compound, space group, case, theory, vacuum work function [eV]
ScHfAu4, C2/m, "(010) facet, film thickness 5.3 Å", HSE12s, 4.1
LuIrSn, P-62m, "(10-10) facet, film thickness 19.3 Å", DFT-PBEsol, 3.8